formation of CHCHCHC* and adsorbed atomic carbon from CCHCHCHC* on rhodium (111) precovered with N at an areal density of 4.0 at./nm², lateral cell area: 1.01 nm² by rev-vdW-DF2 (remark: this method missed its lab check on clean surfaces' barriers; the layer rearranges into a higher form than its reference, and a lower one may exist) → Ea,rev (from separately adsorbed products) 0.77 eV
reaction Mo((CH3)3CN)2(N(CH3)2)2* → Mo((CH3)3CN)(N(CH3)2)2* + (CH3)3CN* on Mo(110) precovered with 9.1 O per nm², lateral cell area: 1.75 nm² by rev-vdW-DF2 (remark: this method missed its lab check on clean surfaces' barriers) → Ea,rev (from separately adsorbed products) 2.72 eV, apparent activation energy relative to the gas-phase reactant -2.57 eV
splitting of adsorbed H2 into 2 adsorbed hydrogen atoms on the ruthenium (0001) surface bearing 1.9 acetylacetonate groups per square nanometer, 1.59 nm² cell, acac: acetylacetonate by optB88-vdW//rev-vdW-DF2 (remark: the same calculation in rev-vdW-DF2 missed its lab check on clean surfaces' barriers) → Ea,rev (from separately adsorbed products) 0.78 eV, apparent activation energy relative to the gas-phase reactant -0.27 eV